DFT results

Compound  Symmetry  System  Theory  Remark  Result
TiMo<sub>6</sub>Cr  Cmmm, no. 65  -  DFT (PBEsol)  -  bulk modulus K 257 GPa
CaHgGe  P4/nmm  -  PET-MAD-S 1.6 (machine-learned potential)  -  heat of formation -0.41 eV/atom
Mg<sub>3</sub>TiRh<sub>4</sub>  P4/mmm, no. 123  +2.4% [001] uniaxial strain  DFT (PBEsol)  doubtful  energy difference ΔE with respect to the unstrained lattice 2.904 meV per atom
SrAg<sub>2</sub>F<sub>8</sub>  I422, no. 97  -  r2SCAN meta-GGA  doubtful: two programs disagree under PBEsol  reflectivity at 589 nm 10.11 %
Cd<sub>5</sub>BeS<sub>3</sub>Te<sub>3</sub>  Cm, no. 8  -1.2% equibiaxial strain in (001)  r2SCAN meta-GGA  -  longest S–neighbour distance in the first coordination sphere 2.570 angstrom; (001) out-of-plane strain 1.398 %
Cd3Zn2Te4Se  Cm  at 1.5 GPa  SG4  -  theoretical bandgap energy 0.67 eV
Mo<sub>2</sub>Co<sub>3</sub>  R-3m, no. 166  -  EAM (force field)  -  frequency of the lowest Γ-point optical mode (negative values denote imaginary frequencies) 157.2 1/cm
MnCu2B4  Immm  -  MACE-MPA-0 (machine-learned potential)  doubtful: it relaxed to a cell whose proportions differ from the given one's by over 8%  bulk modulus K 127 GPa